DFT results

We ran r2SCAN+rVV10 with independent particles and HSE06's gap on vacancy-ordered double perovskite Rb2HfBr6 (Fm-3m) (gap: HSE06, wavelength: 589, thickness: 500) and found that its difference in optical absorption threshold between polarizations is 0.00 eV, its α(589 nm) is 0.00 per μm, its ion-clamped dielectric constant within the independent-particle approximation (IPA) is 3.53 and its Abbe number (νd) is 21.9.

We ran r2SCAN with independent particles and G0W0's gap on KNH2 (P2_1/m) (gap: G0W0, wavelength: 589, thickness: 500) and found that its difference in optical absorption threshold between polarizations is 1.17 eV, its α(589 nm) is 0.00 per μm, its ion-clamped dielectric constant within the independent-particle approximation (IPA) is 2.34 and its Abbe number (νd) is 47.7.